{"formula": "wurtzite gallium nitride", "sg": "P6_3mc", "case": "Ca–F defect pair (Ca_Ga–F_i), charge -1, spin 1/2, about C1 symmetry, nucleus: Ga with 4 N at 1.95 to 2.04 Å and 1 F at 2.00 Å, 2.04 Å from the atom with the most spin", "xc": "hybrid DFT (HSE06)", "remark": "the isotropic part lacks core polarization", "⁶⁹Ga A-tensor eigenvalue of least magnitude [MHz]": -52.3, "⁶⁹Ga principal hyperfine coupling constant (second largest in magnitude) [MHz]": -53.2, "largest-magnitude principal value of the ⁶⁹Ga hyperfine tensor [MHz]": -57.1}